With r2SCAN with half a core hole, we obtain for an O atom (neighbours Zn at 1.97 Å (which has 4 O), Zn at 2.02 Å (4 O), Zn at 2.04 Å (4 O), In at 2.22 Å (6 O)) in amorphous indium-zinc oxide (1:3 In:Zn) (defect-free quenched configuration #5, spectral broadening 1 eV, measured ZnO peak used as the energy calibration standard) (remark: not checked against measurements; a learned potential made the glass) a cross section at the 1st of 2 maxima in the O K-edge NEXAFS spectrum of 1.46 Mb and a X-ray absorption cross-section σ at the 2nd of 2 O K-edge peaks of 0.51 Mb.

Calculations on MoO2Cl2 on the rutile GeO2 (110) surface, bare (undissociated, 0.93 molecules/nm²) with rev-vdW-DF2//r2SCAN+rVV10 (remark: not checked against measurements; depends on the slab's thickness) yield an adsorption energy (negative if bound) of -1.30 eV.

Calculations on InSb (F-43m) with Ge on 1.56% of the In sites (2.3×10²⁰ cm⁻³) (periodic array of neutral dopants, at the undoped r2SCAN+rVV10 lattice, no spin-orbit coupling) with LAK on r2SCAN geometries (remark: not checked against measurements; its carriers are neither clearly free nor bound) yield a CB velocity ratio (doped/undoped, corrected for zone folding, at the EF expected for 1 e⁻ per dopant) of 0.98, a fraction of spectral weight remaining in the unfolded conduction band at the one-electron-per-dopant filling level of 90 %, a Ge contribution to the conduction band at the energy reached by filling it with one electron per dopant of 1.7 % and a host CB weight on the substitution site before doping (at EF for one electron per dopant) of 0.8 %.

With DFT-PBEsol, we obtain for Zn-doped BaZrO3 perovskite (1 Zn replacing Ba per 8 f.u.) (unstressed, P1 symmetry, axes ordered a ≤ b ≤ c (pseudocubic)) (remark: not checked against measurements; the cell is polar, so this may be a frozen ferroelectric's response; includes local shifts around the defects) a formal-charge ionic polarization of 16.5 μC cm⁻².

Calculations on an MFM capacitor at V = 0 (film: Pca21 ZrO2 (001), both electrodes: W (110)) (8 cation planes thick, bcc W strained to fit the film, abrupt single-domain model, polarization counted from cubic fluorite, with 1 O removed for each outermost cation at its top interface, polarized away from the top interface) with RPBE on r2SCAN+rVV10 geometries (remark: not checked against measurements) yield an out-of-plane internal field E_int in the film (positive if parallel to the polarization) of 3.4 MV/cm.

With harmonic transition-state theory on RPBE//rev-vdW-DF2, we obtain for the reaction hfac* → CF3C(O)CC(CF3)O* + H* on Al/Cu-terminated θ-CuAl2(101) (hfac: hexafluoroacetylacetonate) (remark: the surface itself rearranges) a log10 of the rate constant of the forward reaction in s⁻¹ at 200 °C of -2.3, a log10 of the rate constant of the forward reaction in s⁻¹ at 300 °C of 0.4, a log10 of the rate constant of the forward reaction in s⁻¹ at 400 °C of 2.4 and a 300 °C reverse rate constant per site at unit coverages, log10(k/s⁻¹) of 2.6.

Calculations on interstitial La in amorphous Al3O3N (Fermi energy at midgap) with DD-PBE0 on r2SCAN geometries (remark: not checked against measurements; a learned potential made the glass) yield a thermodynamically stable charge state of 3 e.

With harmonic transition-state theory on rev-vdW-DF2, we obtain for the loss of one O atom from adsorbed HCHO to the Mo(110) surface, leaving CH2* and O*, at a CO precoverage of 12.5 per nm² (surface cell area 1.12 nm²) (remark: this method missed its lab check on clean surfaces' barriers; any barrier to entering the layer is left out) a log10 of the probability of reaction per impinging gas molecule at 300 °C, provided the layer does not block it of -3.9.